First-principles data

- orthorhombic ZrO2 (Pca21, No. 29) with 6.25% of its cations replaced by Sr, one (001) cation plane being filled before the adjacent one is started, and 3.12% of its O sites left vacant to balance the charge, stress-free, Zr30Sr2O62 cell, single domain, axis 1 the long one and 3 along the polarization as counted from fluorite: DFT (r2SCAN) (remark: not checked against measurements) piezoelectric modulus e31 -1.04 C m⁻², piezoelectric modulus e32 -2.26 C m⁻², piezoelectric modulus e15 -0.20 C m⁻², piezoelectric modulus e24 0.65 C m⁻²
- aqueous-phase [RuO2F3(H2O)]−, distorted octahedral, triplet: ωB97M-V/SMD//B3LYP-D4 with no outer waters HOMO energy level (E_HOMO) -10.010 eV, lowest unoccupied molecular orbital (LUMO) energy (state may be diffuse) -1.708 eV, gas-to-solution transfer energy (continuum solvent model) -276.3 kJ/mol, electric dipole moment with respect to the center of mass 5.84 D
- gaseous Mg(EtCp), name: (ethylcyclopentadienyl)magnesium: ωB97X-D3(BJ) stockholder (Hirshfeld) charge on Mg 0.25 e, net charge on the EtCp moiety from Hirshfeld population analysis -0.25 e, Hirshfeld spin density on Mg 0.92, Hirshfeld spin population on the ethylcyclopentadienyl ligand 0.09
- one Y atom on free-standing graphene with a divacancy whose 4 rim atoms are each terminated by one H: r²SCAN+rVV10 (remark: this method missed its lab check) binding energy at the most stable site, relative to the free atom (positive = bound) 2.86 eV, relative energy of the permeation transition state (reference: isolated atom) -0.73 eV, energy relative to bulk Y at its deepest site 1.48 eV, formation energy of the pass-through transition state, referenced to bulk Y 3.60 eV, ΔE at the most stable site, relative to an adatom on the defect-free sheet -1.11 eV, transition-state energy for passing through the sheet, relative to an adatom on the pristine sheet 1.02 eV
- MoF2 adsorbate on Mo(321): RPBE//rev-vdW-DF2 (remark: the same calculation in rev-vdW-DF2 missed its lab check; some starts fell apart, so it may be short-lived) formation energy (reference species: Mo(s), HF(g), H2(g)) -1.88 eV
- elementary step CH3CH(CH3)OH* → CH3CH(CH2)OH* + H* on EtCp-covered Ru(0001) (1.9 EtCp nm⁻²), 1.59 nm² cell: RPBE//rev-vdW-DF2 (remark: any barrier to entering the layer is left out) TS energy vs. gas-phase reactant 1.94 eV
- the reaction Ti(CH3CH(CH3)OH)N* → TiN* + CH3CH(CH3)OH* on N/Ti-terminated TiN(100): harmonic transition-state theory on rev-vdW-DF2 (remark: this method missed its lab check on barriers) decadic logarithm of the forward rate coefficient in s⁻¹ at 200 °C 7.4, decadic logarithm of the forward rate coefficient in s⁻¹ at 300 °C 8.3, decadic logarithm of the forward rate coefficient in s⁻¹ at 400 °C 8.8, log10 of the site-normalized backward rate constant in s⁻¹ at unit coverages, 300 °C 12.0
- gas-phase reaction Hf(OEt)4 → Hf(OH)(OEt)3 + C2H4: CCSD(T)//PBE0-D3(BJ) (remark: not checked against measurements) single-step enthalpy barrier at 298 K 279.3 kJ/mol
- Ir (Fm-3m), in biaxial tension in (110), equal strains in the plane, free along its normal: DFT (r2SCAN) relative volume change at 0.8% biaxial strain 1.2 %, relative volume change at 2% biaxial strain 3.0 %, relative volume change at 4% biaxial strain 6.1 %, relative volume change at 6% biaxial strain 9.4 %
- dissociative attachment of a free electron to an isolated CrBr molecule to form Cr⁻ and Br: r²SCAN-D4//ωB97X-D3(BJ) (remark: not checked against measurements; includes a large, rough spin-orbit shift) thermochemical threshold at 0 K 2.95 eV
- isolated neutral Pt–Hg diatomic system, lowest electronic state found, positive if the Hg end is positive: scalar-relativistic r²SCAN permanent dipole moment (PDM) at R = 1.6 Å 0.46 D, permanent dipole moment (PDM) at R = 1.8 Å 1.10 D, permanent dipole moment (PDM) at R = 2 Å 1.43 D, permanent dipole moment (PDM) at R = 2.2 Å 1.32 D, permanent dipole moment (PDM) at R = 2.4 Å 1.14 D
- gas-phase reaction SiH3OCH(CH2N(CH3)2)(CH3) → CH3N(CH3)CH2C(CH3)O + SiH4: rev-vdW-DF2//PBE0-D3(BJ) (remark: the same calculation in ωB97M-V missed its lab check on main-group barriers) single-step activation enthalpy at 298 K 224.9 kJ/mol
- single Ti atom on freestanding pristine monolayer 1H-MoSe2, at the transition state for passing through: r²SCAN+rVV10 perpendicular distance from the mid-plane of the sheet 1.70 Å, Bader charge on the Ti atom 1.41 e, m_Hirshfeld(Ti) 0.00 μ_B, total magnetic moment 0 μ_B, shortest titanium–selenium distance 2.32 Å, shortest titanium–molybdenum distance 2.40 Å
- hexagonal gallium(III) nitride, defect pair of a Zn dopant on a Ga site and a H interstitial defect, charge 0, C3v symmetry, local vibrational mode: the highest of 3, mainly a stretch of N-H: DFT (r2SCAN) ν_harm 3511 cm-1, harmonic LVM frequency ω after D-for-H substitution at the defect 2554 cm-1, harmonic vibrational frequency with one ¹⁴N atom 1.01 Å from the defect's H replaced by ¹⁵N 3504 cm-1
- fcc Ir(111) leads across roughly 10 Å of liquid-quenched TaN, the lowest in energy of 3 small samples, listed from the bottom up, close-packed rows parallel, the two leads aligned: DFT (r2SCAN) (remark: a learned potential made the glass; the film is partly ordered) q_Bader(N), interlayer average -1.63 e, q_Bader(Ta), interlayer average 1.96 e
- amorphous Si3N4 with 4.3 NH2 and 4.3 NH per nm², reaction Mo(MeCp)(CO)2(NO) → Mo(MeCp)(CO)(NO)* + CO (Mo(MeCp)(CO)2(NO) = dicarbonyl(methylcyclopentadienyl)(nitrosyl)molybdenum) at a full inhibitor layer of acetic acid (bound by AcOH + NH2* → C2H3O2* + NH3; 4.3 per nm²), 1.16 nm² cell: r²SCAN+rVV10 (remark: an unconfirmed saddle; one patch of a glass that a learned potential made; the slab has a lower form) d(Mo–N) of the reacting pair at the TS 2.41 Å, d(Mo–C) of the reacting pair at the TS 2.49 Å
- α-Al2O3(0001), hydroxylated, 15.3 bridging OH groups/nm², reaction O-SiMe3* + NH3 → O-H* + SiMe3(NH2) (inhibitor's displacement; following O-H* + SiMe3(NMe2) → O-SiMe3* + HNMe2; the grafted Si is bonded to one O of the surface), 1.37 nm² cell: transition-state theory on ωB97M-V//r²SCAN+rVV10 (remark: not checked against measurements) log10 of the surface reaction rate constant in s⁻¹, starting from the adsorbed state, at 300 °C -9.3, log10 of the surface reaction rate constant in s⁻¹, starting from the adsorbed state, at 400 °C -6.2
- methyl-terminated amorphous SiO2 with residual OH (2.8 Si-CH3 and 1.4 OH per nm²), a model of SiOCH, reaction O-H* + Si(OH)(OtBu)3 → O-Si(OtBu)3* + H2O (Si(OH)(OtBu)3 = tris(tert-butoxy)(hydroxy)silane), 1.45 nm² cell, gas at 10 Pa: transition-state theory on ωB97M-V//r²SCAN+rVV10 (remark: r2SCAN+rVV10 missed its lab check on sticking probabilities; one patch of a glass that a learned potential made; the slab may have a lower form; with estimated vibrations) lg(k/s⁻¹) for the reaction starting from the adsorbed state, 250 °C -3.7
- baddeleyite (zirconium oxide), defect pair of a N dopant on an O site and a Ta dopant on a Zr site, charge 0, at a 4-fold site of O, C1 symmetry: DFT (r2SCAN) d(N–Ta) at the defect 1.981 Å, total spin magnetic moment 0 μ_B
- GaF3 (01-12) facet at its site of sixfold coordination, reaction Ga* + 3 F* + SiCl4(g) → Ga vacancy + GaF2Cl(g) + SiFCl3(g) at a top Ga atom (originally bonded to 6 F), 2.01 nm² cell: r²SCAN+rVV10 (remark: this method missed its lab check on which materials etch) overall reaction energy, normalised to the number of atoms removed 3.71 eV
- CH3CHCHC adsorbate on NbSi2(10-12), Si-terminated: r²SCAN+rVV10//rev-vdW-DF2 (remark: the same calculation in rev-vdW-DF2 missed its lab check) formation energy referenced to gas-phase CH4 and H2 3.44 eV
- reaction Al(C2H5)3(g) + RuO4(g) → RuAl(s) + 3/2 C2H4(g) + 3/2 C2H6(g) + 2 O2(g): r²SCAN+rVV10//rev-vdW-DF2 (remark: this method missed its lab check, putting depositions too far uphill) electronic energy of reaction 1.60 eV, free energy change of the reaction at 200 °C, 1 bar of each gas -0.38 eV, free energy change of the reaction at 300 °C, 1 bar of each gas -0.77 eV, free energy change of the reaction at 400 °C, 1 bar of each gas -1.16 eV
- the gas-phase dissociative electron attachment e⁻ + SnMe(NMe2)2 → SnMe(NMe2) + NMe2⁻: ωB97M-V//ωB97X-D3(BJ) (remark: not checked against measurements) thermochemical threshold at 0 K 0.54 eV
- rutile TiO2 with 2 Ga for Ti and 1 O vacancy in 8 formula units, lowest arrangement found, (110) film clamped to the lattice of MoO2, space group P1: DFT-LDA (remark: not checked against measurements; for one orientation of the dopants) calculated band gap E_g 2.25 eV